PBE run on wurtzite GaSb (P63mc), under 0.5 GPa pressure finished: lowest optical phonon at the zone centre (negative if imaginary) = 38.03 cm⁻¹
PBE run on LiNaClBr (R3m), -1.5% biaxial strain in the (0001) plane finished: lowest optical phonon at the zone centre (negative if imaginary) = 81.63 cm⁻¹, mean electronic relative permittivity = 2.925
PET-MAD-S 1.6 (machine-learned potential) run on hexagonal-diamond Ge, sheared by +2.4% between the [11-20] and [0001] axes finished: lowest optical phonon at the zone centre (negative if imaginary) = 61.57 cm⁻¹
GFN1-xTB (tight binding) run on CuPt-ordered In2PAs (R3m), +3% biaxial strain parallel to (0001), zero out-of-plane strain finished: lowest optical phonon at the zone centre (negative if imaginary) = 37.75 cm⁻¹
PBEsol run on Pb2ZrHfO6 (P4mm) finished: lowest optical phonon at the zone centre (negative if imaginary) = -56.21 cm⁻¹
MACE-MPA-0 (machine-learned potential) run on Pb2CoMgO4 (P4/mmm) (remark: doubtful: it relaxed to a cell whose proportions differ from the given one's by over 8%) finished: lowest optical phonon at the zone centre (negative if imaginary) = -115.1 cm⁻¹
GFN1-xTB (tight binding) run on SnGe3 (P3m1) finished: lowest optical phonon at the zone centre (negative if imaginary) = 28.70 cm⁻¹
PET-OMat-S (machine-learned potential) run on Sr2MnCoO6 (P4/mmm) finished: lowest optical phonon at the zone centre (negative if imaginary) = 107.6 cm⁻¹
PBE run on rutile NiF2, under biaxial strain of +3% in the (001) plane (remark: doubtful) finished: lowest optical phonon at the zone centre (negative if imaginary) = 109.3 cm⁻¹
GFN1-xTB (tight binding) run on Bi2TeSe (P3m1) finished: lowest optical phonon at the zone centre (negative if imaginary) = 11.82 cm⁻¹
MACE-MPA-0 (machine-learned potential) run on HfSc3N4 (Pm-3m), +1.5% uniaxial strain along [001] finished: lowest optical phonon at the zone centre (negative if imaginary) = 143.9 cm⁻¹
PBE run on ZrN (P63/mmc), on the lattice of NbN finished: lowest optical phonon at the zone centre (negative if imaginary) = 208.0 cm⁻¹